{"formula": "orthorhombic YCoSn", "sg": "Pnma, No. 62", "xc": "r2SCAN", "K_0 [GPa]": 78}
{"formula": "Th4AlGe", "sg": "I422", "case": "(112) surface", "xc": "r2SCAN+rVV10", "WF [eV]": 3.21}
{"formula": "orthorhombic Sr2Ga", "sg": "Pnma, No. 62", "case": "(110) surface", "xc": "r2SCAN+rVV10", "specific surface energy [J/m²]": 0.66}
{"formula": "rhombohedral K5Sn2", "sg": "R-3m, No. 166", "xc": "r2SCAN+rVV10", "remark": "the magnetic order is undecided", "total magnetic moment per atom [μB per atom]": 0.08}